Computed values

single Hf atom on freestanding 1H-MoS2 monolayer with two adjacent S vacancies in the top S layer; r²SCAN+rVV10 (remark: not checked against measurements; leaving the opening costs more); penetration barrier through the sheet from the most stable site 4.07 eV